DFT (PBE) run on MgAg (space group No. 12) (remark: doubtful: the cell and its end members may not have kept one structure) finished: energy of mixing from Mg and Ag in the P63/mmc structure = -207.9 meV/atom